{"formula": "wurtzite gallium nitride", "case": "complex of substitutional Mn on the Ga site and substitutional Si on the Ga site, charge +1, Cs symmetry, local vibrational mode: the highest of 8, mainly a stretch of N-Si", "xc": "r2SCAN meta-GGA", "wave number within the harmonic approximation [1/cm]": 804, "harmonic LVM frequency ω with ³⁰Si instead of ²⁸Si as the defect Si atom [1/cm]": 799, "ν̃_harm (¹⁴N → ¹⁵N at an N 1.75 Å from the defect Si) [1/cm]": 787}
{"formula": "reaction Ti(CH3CH(CH3)O)3(CH3C(CH3)O)* → Ti(CH3CH(CH3)O)3* + CH3C(CH3)O* on Si/Ti-terminated C54-TiSi2(131) (axes a < b < c)", "xc": "optB88-vdW//rev-vdW-DF2", "remark": "the same calculation in rev-vdW-DF2 missed its lab check", "activation energy (Ea) relative to the adsorbed reactant state [eV]": 0.81}